Compound	Space group	Theory	Average volume per atom [Å³ per atom]
ordered MgSe0.25Te0.75	Cmmm	PET-OMAD-S (machine-learned potential)	24.3
Cd2GaAl	C2/m	r2SCAN meta-GGA	19.7